Formula	Space group	Theory	Result
Zn₃(PO₄)₂	Cmce, #64	r2SCAN meta-GGA	bulk modulus B 88 GPa
MgBeB₄C₄ (010)	Cm, #8	r2SCAN meta-GGA	VBM depth below vacuum 4.8 eV